- defect chalcopyrite ZnGa<sub>2</sub>Se<sub>4</sub>: PBEsol volume 24 Å³ per atom